First-principles data

* Br1 Nb1 Se1 (#216), (001)-oriented surface, 5.2 Å film: DFT-PBE E_vac − E_F 4.67 eV